When a C atom (bonded to H, 2 C and Mg; one of 5 alike) of intact adsorbed MgCp2 on bare NiAl(110) (coverage 1.08 per nm²) is calculated with r2SCAN ΔSCF on r2SCAN+rVV10 geometries (remark: its lab check passed, but had no case like this; partly dissociated, with a bond stretched by over 18%), the binding energy E$_b$ of the carbon 1s level with respect to the Fermi energy after calibration to one experimental line is 284.20 eV.

When a C atom (in CH3S; bonded to 3 H and S) of reacted MeSH (split into CH3S (on Ru) and H (on Ru)) on Ru(0001) (clean surface) (θ = 0.99 nm⁻²) is calculated with r2SCAN ΔSCF on r2SCAN+rVV10 geometries (remark: its lab check passed, but had no case like this; other products may be lower), the binding energy E$_b$ of the carbon 1s level with respect to the Fermi energy after calibration to one experimental line is 284.88 eV.

We ran HSE06 ΔSCF on r2SCAN+rVV10 geometries on a C atom (in C3H10NOSi; bonded to 3 H and Si) of the adsorbed product of the step O-SiMe2(NMe2)* + H2O → O-SiMe(NMe2)(OH)* + CH4 (earlier: SiMe2(NMe2)2 binds at O-H and loses NMe2 as HNMe2) on SiO$_2$(101) (α-cristobalite, single SiOH: 4.9 nm⁻²) (θ = 0.61 nm⁻²) (remark: its lab check passed, but had no case like this; the product may have lower forms) and found that its C 1s binding energy (referenced to the vacuum level of the adsorbate-free surface, calibrated to one measured line) is 290.17 eV.

When a C atom (bonded to 2 H and 2 C) of intact adsorbed CpH on Ir(111) (clean surface) (θ = 0.98 nm⁻²) is calculated with RPBE ΔSCF on r2SCAN+rVV10 geometries (remark: its lab check passed, but had no case like this), the binding energy E$_b$ of the carbon 1s level with respect to the Fermi energy after calibration to one experimental line is 284.04 eV.

When a C atom (in C2H6Si; bonded to 3 H and Si; one of 2 alike) of reacted SiHMe3 (split into C2H6Si (on Ru), H (on Ru) and CH3 (on Ru)) on clean RuAl(110) (θ = 1.00 nm⁻²) is calculated with r2SCAN ΔSCF on r2SCAN+rVV10 geometries (remark: its lab check passed, but had no case like this; other products may be lower), the binding energy E$_b$ of the carbon 1s level with respect to the Fermi energy after calibration to one experimental line is 283.51 eV.

When a C atom (in CO2; bonded to 2 O, and to N of the surface) of reacted CO2 (turned into CH2NO2 (with NH2 from the slab, on Si)) on amorphous Si3N4 with 4.3 NH2 and 4.3 NH per nm² (coverage 0.86 per nm²) is calculated with PBEsol ΔSCF on r2SCAN+rVV10 geometries (remark: its lab check passed, but had no case like this; one small patch, and a learned potential made the glass; the surface is metastable, as it has a lower form; other products may be lower; less sure, as electrons probably drifted into a level that the hole pulls down), the C 1s binding energy (referenced to the vacuum level of the adsorbate-free surface, calibrated to one measured line) is 293.93 eV.

When a C atom (in a molecule with no bond to the surface; bonded to H, 2 C and Ru; one of 8 alike) of intact adsorbed Ru(EtCp)2 on amorphous InGaZnO4 with 6.9 OH per nm² (coverage 0.86 per nm²) is calculated with r2SCAN ΔSCF on r2SCAN+rVV10 geometries (remark: its lab check passed, but had no case like this; one small patch, and a learned potential made the glass; the surface is metastable, as it has a lower form), the C 1s binding energy (referenced to the vacuum level of the adsorbate-free surface, calibrated to one measured line) is 289.25 eV.

We ran RPBE ΔSCF on r2SCAN+rVV10 geometries on a C atom (bonded to 2 H, O and C; one of 5 alike) of gaseous pentaethoxotantalum (Ta(OEt)5) (single molecule in vacuum) (remark: its lab check passed, but lacked some of these elements) and found that its C 1s core-electron binding energy (CEBE) relative to vacuum after calibration to a single measured line is 291.55 eV and its C 1s binding energy shift relative to C bonded to 4 H in gas-phase CH$_4$ is 0.71 eV.

When a C atom (bonded to 3 H and Si; one of 4 alike) of intact adsorbed SiMe3(NHSiMe3) on TaN(100) (cubic, clean, distorted) (θ = 0.65 nm⁻²) is calculated with PBEsol ΔSCF on r2SCAN+rVV10 geometries (remark: its lab check passed, but had no case like this; the thin slab distorts; the surface is metastable, as it has a lower form; the slab is probably too thin, so it may be 0.4 eV off; at best metastable, as a reacted form is lower; the hole is probably overscreened in this small cell), the binding energy E$_b$ of the carbon 1s level with respect to the Fermi energy after calibration to one experimental line is 285.75 eV.

When a C atom (bonded to 3 H and N; one of 2 alike) of intact adsorbed SiMe3(NMe2) on bare GaAs(110) (coverage 0.74 per nm²) is calculated with r2SCAN ΔSCF on r2SCAN+rVV10 geometries (remark: its lab check passed, but had no case like this), the C 1s binding energy (referenced to the vacuum level of the adsorbate-free surface, calibrated to one measured line) is 290.64 eV.

We ran RPBE ΔSCF on r2SCAN+rVV10 geometries on a C atom (bonded to O and 2 C; one of 4 alike) of gaseous bis(acetylacetonato)nickel (Ni(acac)2) (isolated molecule) (remark: its lab check passed, but lacked some of these elements) and found that its C 1s core-electron binding energy (CEBE) relative to vacuum after calibration to a single measured line is 291.61 eV and its C 1s binding energy shift relative to C bonded to 4 H in gas-phase CH$_4$ is 0.76 eV.

We ran PBEsol ΔSCF on r2SCAN+rVV10 geometries on a C atom (in C2H5S; bonded to 3 H and C) of reacted EtSH (split into C2H5S (on Hf) and H (on O)) on clean ($\bar{1}$11)-oriented monoclinic HfO$_2$ surface (θ = 0.76 nm⁻²) (remark: its lab check passed, but had no case like this; other products may be lower) and found that its C 1s binding energy (referenced to the vacuum level of the adsorbate-free surface, calibrated to one measured line) is 289.85 eV.

We ran r2SCAN ΔSCF on r2SCAN+rVV10 geometries on a C atom (bonded to 2 H, N and C; one of 8 alike) of gaseous tetrakis(diethylamido)zirconium (Zr(NEt2)4) (isolated molecule) (remark: its lab check passed, but lacked some of these elements) and found that its C 1s core-electron binding energy (CEBE) relative to vacuum after calibration to a single measured line is 290.69 eV, its C 1s binding energy shift relative to C bonded to 4 H in gas-phase CH$_4$ is -0.15 eV, its initial-state contribution to the C 1s core-level shift relative to C bonded to 4 H in gas-phase CH$_4$ is 1.05 eV and its C 1s BE shift due to final-state effects, referenced to C with 4 bonded H neighbors in CH$_4$ vapor is -1.20 eV.

When a C atom (bonded to H and 2 C, and to Al of the surface) of intact adsorbed MgCp2 on amorphous Al2O3 with 7.2 OH per nm² (coverage 0.90 per nm²) is calculated with PBEsol ΔSCF on r2SCAN+rVV10 geometries (remark: its lab check passed, but had no case like this; one small patch, and a learned potential made the glass; the surface is metastable, as it has a lower form; partly dissociated, with a bond stretched by over 18%; a bond of the surface opens), the C 1s binding energy (referenced to the vacuum level of the adsorbate-free surface, calibrated to one measured line) is 288.48 eV.

When a C atom (bonded to 2 H and 2 C; one of 2 alike) of intact adsorbed Ru(EtCp)2 on bare Rh(111) (coverage 1.01 per nm²) is calculated with RPBE ΔSCF on r2SCAN+rVV10 geometries (remark: its lab check passed, but had no case like this; partly dissociated, with a bond stretched by over 18%), the binding energy E$_b$ of the carbon 1s level with respect to the Fermi energy after calibration to one experimental line is 284.93 eV.

We ran r2SCAN ΔSCF on r2SCAN+rVV10 geometries on a C atom (in C4H12N, which has no bond to the surface; bonded to 3 H and C) of reacted BuNH2 (turned into C4H12N (with H from the slab, with no bond to the surface)) on TiN(111), with a full layer of O in the places of the next N, and H on one O in three (coverage 1.08 per nm²) (remark: its lab check passed, but had no case like this; an idealized termination; other products may be lower; the hole is probably overscreened in this small cell; a charge-transfer final state, so the main line may lie higher) and found that its binding energy E$_b$ of the carbon 1s level with respect to the Fermi energy after calibration to one experimental line is 286.32 eV.

We ran PBEsol ΔSCF on r2SCAN+rVV10 geometries on a C atom (bonded to 2 H and 2 C; one of 2 alike) of intact adsorbed Ru(EtCp)2 on Mo(110) (clean surface) (θ = 0.89 nm⁻²) (remark: its lab check passed, but had no case like this; partly dissociated, with a bond stretched by over 18%) and found that its binding energy E$_b$ of the carbon 1s level with respect to the Fermi energy after calibration to one experimental line is 285.46 eV.

We ran PBEsol ΔSCF on r2SCAN+rVV10 geometries on a C atom (bonded to 2 O and C, and to Si of the surface) of intact adsorbed CF3COOH on clean C54-TiSi$_2$(001) (θ = 0.64 nm⁻²) (remark: its lab check passed, but had no case like this; the thin slab distorts; the surface is metastable, as it has a lower form) and found that its binding energy E$_b$ of the carbon 1s level with respect to the Fermi energy after calibration to one experimental line is 287.70 eV.

We ran PBEsol ΔSCF on r2SCAN+rVV10 geometries on a C atom (bonded to 2 C and O) of intact adsorbed acetylacetone (enol) on bare AlN(10-10) (coverage 1.08 per nm²) (remark: its lab check passed, but had no case like this; at best metastable, as a reacted form is lower) and found that its C 1s binding energy (referenced to the vacuum level of the adsorbate-free surface, calibrated to one measured line) is 291.01 eV.

We ran PBEsol ΔSCF on r2SCAN+rVV10 geometries on a C atom (bonded to 3 H and N; one of 2 alike) of intact adsorbed HNMe2 on bare Si(100), with buckled dimers (p(2×2)) (coverage 0.85 per nm²) and found that its C 1s binding energy (referenced to the vacuum level of the adsorbate-free surface, calibrated to one measured line) is 291.39 eV.

When a C atom (bonded to 2 H and 2 C) of intact adsorbed CpH on bare CoSi$_2$(111) slab whose topmost trilayer is Si–Co–Si (θ = 0.91 nm⁻²) is calculated with RPBE ΔSCF on r2SCAN+rVV10 geometries (remark: its lab check passed, but had no case like this), the binding energy E$_b$ of the carbon 1s level with respect to the Fermi energy after calibration to one experimental line is 284.35 eV.

When a C atom (bonded to 3 H and Au; one of 3 alike) of gaseous trimethyl(trimethylphosphine)gold (AuMe3(PMe3)) (single molecule in vacuum) is calculated with HSE06 ΔSCF on r2SCAN+rVV10 geometries (remark: its lab check passed, but lacked some of these elements), the C 1s core-electron binding energy (CEBE) relative to vacuum after calibration to a single measured line is 288.66 eV and the C 1s binding energy shift relative to C bonded to 4 H in gas-phase CH$_4$ is -2.18 eV.

When a C atom (bonded to H and 2 C; one of 2 alike) of gaseous bis(acetylacetonato)platinum (Pt(acac)2) (single molecule in vacuum) is calculated with HSE06 ΔSCF on r2SCAN+rVV10 geometries (remark: its lab check passed, but lacked some of these elements), the C 1s core-electron binding energy (CEBE) relative to vacuum after calibration to a single measured line is 289.60 eV and the C 1s binding energy shift relative to C bonded to 4 H in gas-phase CH$_4$ is -1.24 eV.

When a C atom (bonded to H and 2 C) of intact adsorbed hexafluoroacetylacetone (enol) on hydroxylated ($\bar{1}$11) surface of monoclinic ZrO$_2$ with 4.5 bridging OH groups per nm² (θ = 0.75 nm⁻²) is calculated with PBEsol ΔSCF on r2SCAN+rVV10 geometries (remark: its lab check passed, but had no case like this; at best metastable, as a reacted form is lower; a bond of the surface opens), the C 1s binding energy (referenced to the vacuum level of the adsorbate-free surface, calibrated to one measured line) is 289.65 eV.